First-principles data

Task: estimate the DFT-PBEsol result for rock salt yttrium monosulfide (Fm-3m) (at the lattice parameters of ErS).
Answer: DOS near EF (about ±0.2 eV) 0.472 states/eV per atom and ⟨vF⟩ 8.466 10⁵ m/s

Q: What does DFT (LDA) give for hexagonal NbWSe2Te2 (P-6m2)?
A: The DOS near EF (about ±0.2 eV) is 0.554 states/eV per atom.

Task: estimate the DFT-PBE result for tetragonal MnFeAl2 (P4/mmm) (under uniaxial strain of -1% in the [100] direction).
Answer: DOS near EF (about ±0.2 eV) 0.778 states/eV per atom, ⟨vF⟩ 2.692 10⁵ m/s, spin polarization near the Fermi level -59.53 % and maximum atom-resolved spin moment 2.221 μB

Task: estimate the DFT (LDA) result for orthorhombic PtAgCuAl (Pmmm).
Answer: DOS near EF (about ±0.2 eV) 0.358 states/eV per atom and ⟨vF⟩ 7.277 10⁵ m/s